Calculated properties

Compound & Case & Method & Remark & Thermodynamic threshold energy at 0 K [eV] \\
\hline
gas-phase dissociative electron attachment e⁻ + AlCl2(hmds) → AlCl(hmds)⁻ + Cl & hmds: bis(trimethylsilyl)amido & PBE0-D3(BJ)//ωB97X-D3(BJ) & not checked against measurements & 3.29 \\
gas-phase dissociative ionization e⁻ + BH(iPr)2 → B(iPr)2 + H⁺ + 2 e⁻ & - & r2SCAN-D4//ωB97X-D3(BJ) & not checked against measurements & 17.82 \\
gas-phase DEA reaction BCl2(NiPr2) + e⁻ → BCl(NiPr2)⁻ + Cl & - & ωB97M-V//ωB97X-D3(BJ) & not checked against measurements & 4.56 \\
gas-phase ion-pair formation e⁻ + SiMe3(nBu) → SiMe3⁻ + nBu⁺ (rearranged) + e⁻ & - & CCSD(T)//ωB97X-D3(BJ) & not checked against measurements & 10.05 \\